DFT results

trigonal In2GaAlSb4 (space group P3m1) by DFT-PBEsol (remark: doubtful) → GH 19.27 GPa, polycrystalline Young's modulus (Hill) 50.85 GPa, C11 71.73 GPa, C12 41.85 GPa, C13 25.53 GPa, C33 94.19 GPa
TaC (space group F-43m), (110) surface, 15.3 Å film by DFT-PBEsol → theoretical Eg 0.0 eV
orthorhombic ordered Sc0.8Al0.2N (space group Immm) by DFT-PBEsol → GH 161.9 GPa, polycrystalline Young's modulus (Hill) 389.4 GPa, Poisson's ratio (Voigt–Reuss–Hill average) 0.203, longitudinal sound velocity vl (polycrystalline) 10.04 km/s, transverse elastic wave velocity in the polycrystal 6.132 km/s, θD from the mean sound velocity 915.6 K
Bi2Sb2SeTe5 (space group P-1), Pb substituting for Bi, 1 in 6 by PBE+D3(BJ) (remark: doubtful) → ΔE_sub 0.1 eV
hexagonal WTaSe4 (space group P-6m2), neutral antisite Se on the Ta sublattice, relative to the pure elements, supercell of 24 atoms by DFT-PBEsol (remark: doubtful: it includes the strain energy of another functional's geometry) → formation enthalpy 3.7 eV
SrZrIn6 (space group P4/mmm), Al substituting for In (next to 8 In, 2 Sr and 2 Zr), 16.7% Al by DFT-r2SCAN → near-Fermi-level density of states (DOS, window half-width ≈ 0.4 eV) 0.439 states/eV per atom
CuAu-ordered Ga0.5Al0.5N, neutral antisite Ga on the Al sublattice, 32-atom host supercell by DFT-PBEsol → theoretical largest gap near EF 2.682 eV, theoretical HOMO-LUMO gap 2.682 eV
ScGaN2 (space group P3m1), neutral Li interstitial, 36-atom cell, from the pure elements by SevenNet-0 (machine-learned potential) → formation enthalpy 0.0 eV
monoclinic HfZrSeS5 (space group Pm), ultrathin sheet, 2-layer by DFT (LDA) → EA 5.2 eV
LaBiO2I2, Sn substituting for Bi in a sheet, 1 in 4 by PBE+rVV10L (remark: doubtful: it includes the strain energy of another functional's geometry) → ΔE_sub 0.7 eV
zinc blende gallium monophosphide, (110)-oriented surface, 11.7 Å slab by DFT-PBE → surface formation energy 0.7 J m⁻² [expt.: surface energy 1.9 J/m² (zinc-blende, (110) face)]
trigonal ordered HgS0.5Se0.5 (space group P3m1), neutral vacant Se site, -3% biaxial strain in the (0001) plane, 36-atom supercell by DFT-PBE → mean outward relaxation of the nearest neighbours around the defect -0.322 Å, greatest distance moved by any host atom 0.733 Å
AlAs (aluminium arsenide), (001) thin film, approximately 8 Å thick, with Ga on the outermost Al sites by DFT-PBE → work function Φ 4.7 eV
trigonal HfWC (space group P3m1) by DFT-PBE → near-Fermi-level density of states (DOS, window half-width ≈ 0.2 eV) 0.332 states/eV per atom, mean Fermi velocity ⟨vF⟩ 2.244 10⁵ m/s
monoclinic Hf2Ta3CN4 (space group Cm) by DFT-PBEsol → near-Fermi-level density of states (DOS, window half-width ≈ 0.4 eV) 0.329 states/eV per atom
β-Sn (space group I41/amd) by revPBE → near-Fermi-level density of states (DOS, window half-width ≈ 0.2 eV) 0.498 states/eV per atom, mean Fermi velocity ⟨vF⟩ 12.41 10⁵ m/s
tetragonal SnSi2Ge3 (space group I-4m2) by DFT-HSE06 → theoretical Eg 0.9 eV
monoclinic Sn2Ge3SiN8 (space group C2) by HSE06@PBE → theoretical largest gap near EF 2.383 eV, theoretical HOMO-LUMO gap 2.383 eV
orthorhombic La3Sc (space group Imm2) by DFT-PBEsol → near-Fermi-level density of states (DOS, window half-width ≈ 0.4 eV) 1.660 states/eV per atom
trigonal MgZn2O3 (space group P3m1), neutral vacant Zn site (site 2 of 2), +0.75% equibiaxial strain in (0001) ∥ cubic {111}, supercell size: 24 atoms, pure elemental reservoirs by PET-OMat-S (machine-learned potential) → formation enthalpy 5.5 eV
MoSSe (space group P3m1), sheet, 2 layers by PBE+D3(BJ) → IP 5.8 eV
monoclinic W2MoS3Se3 (space group Cm) by PET-OMat-S+D3(BJ) (machine-learned potential) → min. optical phonon freq. at Γ (imag. as negative) 100.7 1/cm
monoclinic Hf3S4 (space group C2/m), (001)-oriented surface, 16.9 Å slab by DFT-PBE → work function Φ 3.4 eV
orthorhombic VTaO4 (space group Cmmm) by DFT-PBEsol → net spin moment 0.3 Bohr magnetons per atom
rock-salt NbC (space group Fm-3m), (001) surface, 4.5 Å film by DFT-PBE → ⟨dNN⟩ 2.133 Å, extent of the slab's atomic coordinates along the surface normal 2.240 Å, shortest interatomic distance 2.133 Å
Tc (technetium), (0001) thin film, approximately 9 Å thick, with Fe on the outermost Tc sites by DFT-PBE → near-Fermi-level density of states (DOS, window half-width ≈ 0.2 eV) 1.895 states/eV per atom, spin polarization P close to the Fermi level -60.33 %, largest local magnetic moment (spin contribution) 2.786 μ_B
W3MoS4Te4 (space group Pm), neutral H interstitial, 24-atom cell by PBE+D3(BJ) → near-Fermi-level density of states (DOS, window half-width ≈ 0.4 eV) 0.306 states/eV per atom
monoclinic Bi2GaSbTe6 (space group Cm) by DFT-r2SCAN → volume per atom 33 Å3/atom
monoclinic Ge4S2SeTe (space group Pm), neutral vacant Se site, relative to the pure elements, supercell of 32 atoms by DFT (LDA) (remark: doubtful: it includes the strain energy of another functional's geometry) → formation enthalpy 2.4 eV
gamma-dinickel orthosilicate, Sb at the Si position, 1-in-4 replacement by DFT-PBEsol (remark: doubtful: the moment doesn't fit the electron count, so bands are partly filled on this k-mesh) → net spin magnetisation per cell 15.12 μ_B, largest local magnetic moment (spin contribution) 1.499 μ_B
rhombohedral KAuC2N2 (space group R-3), Sr at the K position (site 1 of 2), 1-in-6 replacement by DFT-PBEsol (remark: doubtful: it includes the strain energy of another functional's geometry) → ΔE_sub -1.0 eV
InN (space group F-43m), (110) surface, 8.9 Å film by DFT (LDA) → theoretical Eg 0.4 eV [expt.: bulk InN (zincblende, F-43m): band gap 0.61 eV (direct)]